HSE gives hexagonal Ti3Pt2NiAl3 (space group No. 189) a volume of 15.0 Å³/atom.
PBEsol+D3(BJ) predicts that a (0 1 0)-oriented surface of orthorhombic CsAgSe4 (space group No. 19) (8.9 Å film) (remark: doubtful: the cell's symmetry or starting geometry may have kept it from a lower structure) has an electron affinity of 3.67 eV.